Calculated properties

Compound; Case; Theory; Remark; Areal density of contacts from the film's Hf to the electrode's Mo [per nm²]; Shortest length of contacts from the film's Hf to the electrode's Mo [Å]; Mean length of contacts from the film's Hf to the electrode's Mo [Å]; Areal density of contacts from the film's Zr to the electrode's Mo [per nm²]; Shortest length of contacts from the film's Zr to the electrode's Mo [Å]; Mean length of contacts from the film's Zr to the electrode's Mo [Å]
polar Pca2_1 Hf0.5Zr0.5O2(001) slab between the (110) faces of two molybdenum electrodes shorted together; 8 cation planes thick, ordered alloy, bcc Mo strained to fit the film, abrupt single-domain model, polarization counted from cubic fluorite, with 1/2 N added for each outermost cation at its top interface, polarized away from the top interface, at the interface that the polarization points away from; r2SCAN+rVV10; not checked against measurements; 11.4; 3.00; 3.46; 10.1; 3.06; 3.36